compound & method & calculated direct gap E$_g$^dir [eV] \\
\hline
alpha-quartz-type gallium arsenate & hybrid DFT (HSE06) & 5.54 \\